CdB2GeO6 (space group R-3), Zn substituting for Cd, 1 in 4 by evGW0@r2SCAN → calculated width of the largest electronic gap close to EF 6.497 eV, calculated energy gap between occupied and unoccupied states 6.497 eV
Ni₄SnSiO₈ (space group F4̄3m) by LDA (remark: doubtful: it includes the strain energy of another functional's geometry) → formation energy -1.42 eV atom⁻¹
MnNbO₄ (space group I4̄m2) by PET-OMat-S (machine-learned potential) (remark: doubtful: it relaxed to a cell whose proportions differ from the given one's by over 8%) → bulk modulus 153 GPa
tin carbide (SnC) (space group R3̄m) by LDA → calculated VBM–CBM gap 0.00 eV
Cs₂Tl₃Br₅ (space group C2/m) by PET-MAD-S 1.6+D3(BJ) (machine-learned potential) → Debye characteristic temperature from elastic data 84.37 K
TaW4S9Te (space group R3m), neutral W vacancy (site 1 of 4), 45-atom cell by HSE → density of electronic states g(E) within roughly 0.4 eV on either side of the Fermi level 0.129 states/eV per atom
Ca₄N₂BrI(112̄0) (space group R3̄m), 9.3 Å film by r²SCAN → γ_surf 0.78 J/m2
PbCd3Se2Te2 (space group Cm), Sb substituting for Se (4-fold site), 1 in 8 by r²SCAN → ΔE_sub 1.91 eV
Hf2AlB6, (10-10) film, about 9 Å thick ({11-20} on the underlying hexagonal axes) by GGA-PBEsol → density of electronic states g(E) within roughly 0.2 eV on either side of the Fermi level 0.367 states/eV per atom
WSSe (space group Pnnm) by r2SCAN+D3(BJ) → direction-averaged hole mass mh (harmonic mean) 0.741 m₀
TiNb2N3 (space group P-6m2), (11-20) surface, 8.7 Å film by r²SCAN → work function 4.03 eV
NiAuSnSb (space group P3m1), As on the Sn site (As_{Sn}), 1 in 9 by HISS → density of electronic states g(E) within roughly 0.4 eV on either side of the Fermi level 0.289 states/eV per atom
Zr₂TiGa₂(100) (space group P4/mbm), 10.5 Å film by r²SCAN → magnetic moment per atom 0.49 μB per atom
Al₂SiSe(110) (space group I4̄2d), 6.0 Å film by r²SCAN → mean NN distance 2.422 angstrom, film thickness t from the outermost nuclear positions 4.668 angstrom, shortest nearest-neighbor distance 2.387 angstrom
PbAt₂ (space group P6₃mc), 2D sheet, 2 layers by HSE → ionization potential (IP) 6.20 eV
Ni₆In₂C(111) (space group Fm3̄m), 13.0 Å film by HSE → calculated VBM–CBM gap 0.00 eV
La₃AgO₆ (space group P2/m) by HSEsol → calculated VBM–CBM gap 2.51 eV
K₂MnGeF₆ (space group R3̄), Al on the Ge site (Al_{Ge}), 1 in 4 by PBEsol+DMFT → largest screened d-shell local moment in the paramagnetic phase 4.910 μB, maximum instantaneous local moment of a d shell 4.919 μB
In5As2Sb3 (space group Cm), (010) surface, 4.5 Å film by GGA-PBEsol → ionization potential (IP) 4.93 eV
CaLaPt4In2 (space group P-6m2), (11-20) surface, 6.9 Å film by HSE → calculated VBM–CBM gap 0.00 eV
Sr₅Si₄ (space group C2/m) by r²SCAN → mean atomic volume 29.5 A^3/atom
Ba₂SrAg(100) (space group Pnma), 12.7 Å film by r2SCAN+SOC → work function 2.39 eV
LaBiO₄ (space group I4₁/a) by HSE → mean atomic volume 14.9 A^3/atom
D019 TiCo₃ by GGA-PBEsol (remark: doubtful) → density of electronic states g(E) within roughly 0.2 eV on either side of the Fermi level 1.378 states/eV per atom, spin polarization P close to the Fermi level -55.50 %